Calculated properties

C2H3P in No. 36 (at 3 GPa) was studied in HSE06+D3, where its change in cell volume equals -24.23 %.
Within rVV10, ZrTeSe in P-3m1 is found to have a mean density of states in a window of roughly ±0.4 eV centred on EF of 0.306 states/eV per atom, a G_Hill of 20.00 GPa, a Young's modulus (Voigt–Reuss–Hill average) of 49.61 GPa, an elastic stiffness c11 of 85.01 GPa, an elastic stiffness c12 of 20.15 GPa and an elastic stiffness c13 of 12.91 GPa.
Within TASK, magnesium boron nitride (Mg3BN3) in No. 123 is found to have a theoretical E_gap of 1.55 eV.
Within DFT-PBEsol, MnAg3Se4 in No. 121 (moments aligned ferromagnetically) is found to have a magnetic moment of 0.26 μB/atom.
MoPdNi2Ge2 in P4mm was studied in BLYP (remark: doubtful: it includes the strain energy of another functional's geometry), where its formation energy per atom equals -0.06 eV per atom.
Hf4CO in Imma was studied in DFT (LDA) (remark: doubtful: it includes the strain energy of another functional's geometry), where its formation energy per atom equals -1.30 eV per atom.
Within PBE0-1/3, SrBiFeNbO6 in No. 146 (under biaxial strain of -2.25% in the (0001) plane) is found to have a largest on-site spin moment of 3.688 Bohr magnetons.
Within DFT-HSE06, AuAgCu6In4 in No. 156 is found to have a mean density of states in a window of roughly ±0.4 eV centred on EF of 0.199 states/eV per atom.